Calculated properties

With PBEsol, we obtain for ZrTa5Mo6 (Immm) a lowest optical-branch frequency at the BZ center (negative for an imaginary mode) of 111.5 1/cm. Calculations on Ca$_{2}$MgAu (P4/mmm, tetragonal) with PET-OMAD-S (machine-learned potential) yield a lowest optical-branch frequency at the BZ center (negative for an imaginary mode) of 86.17 1/cm. Calculations on Sc$_{2}$ZrN$_{3}$ (Immm, orthorhombic) with PBEsol yield a lowest optical-branch frequency at the BZ center (negative for an imaginary mode) of 217.8 1/cm. With MACE-MPA-0 (machine-learned potential), we obtain for La$_{2}$YNi$_{2}$B$_{2}$N$_{3}$ (I4/mmm, tetragonal) a lowest optical-branch frequency at the BZ center (negative for an imaginary mode) of -86.76 1/cm. Calculations on Zn3S2Te (Imm2) with SevenNet-0 (machine-learned potential) yield a lowest optical-branch frequency at the BZ center (negative for an imaginary mode) of 61.36 1/cm. With PET-OMat-S (machine-learned potential), we obtain for Ti$_{4}$Ag$_{3}$ (I4/mmm, tetragonal) a lowest optical-branch frequency at the BZ center (negative for an imaginary mode) of 63.09 1/cm. With PET-OMat-S (machine-learned potential), we obtain for WMn$_{2}$Ga (P4/mmm, tetragonal) a lowest optical-branch frequency at the BZ center (negative for an imaginary mode) of 118.6 1/cm. Calculations on Mg$_{3}$Hf$_{2}$TiN$_{6}$ (C2/m, monoclinic) with MACE-MPA-0 (machine-learned potential) yield a lowest optical-branch frequency at the BZ center (negative for an imaginary mode) of -128.6 1/cm. With PBEsol, we obtain for ScHf2NiCu2Al3 (Amm2) a lowest optical-branch frequency at the BZ center (negative for an imaginary mode) of 106.3 1/cm. With PET-OMat-S+D3(BJ) (machine-learned potential), we obtain for TiSi3C4 (Cm) a lowest optical-branch frequency at the BZ center (negative for an imaginary mode) of 201.9 1/cm. With PBEsol, we obtain for ScAuCuGa (F-43m) a lowest optical-branch frequency at the BZ center (negative for an imaginary mode) of 90.96 1/cm. With PET-OMat-S+D3(BJ) (machine-learned potential), we obtain for Mo$_{2}$Se$_{3}$Te (C2/m, monoclinic) a lowest optical-branch frequency at the BZ center (negative for an imaginary mode) of 23.24 1/cm. With PBEsol, we obtain for In$_{4}$AlP$_{3}$Sb$_{2}$ (I$\bar{4}$m2, tetragonal) a lowest optical-branch frequency at the BZ center (negative for an imaginary mode) of 39.73 1/cm. Calculations on Ta2CoSi2 (C2/m) with PBEsol yield a lowest optical-branch frequency at the BZ center (negative for an imaginary mode) of 105.0 1/cm. With LDA, we obtain for RhIn$_{4}$ (P4/mmm, tetragonal) a lowest optical-branch frequency at the BZ center (negative for an imaginary mode) of 51.54 1/cm. Calculations on WMo$_{2}$Cr (F$\bar{4}$3m, cubic) with MACE-MPA-0 (machine-learned potential) yield a lowest optical-branch frequency at the BZ center (negative for an imaginary mode) of 178.6 1/cm.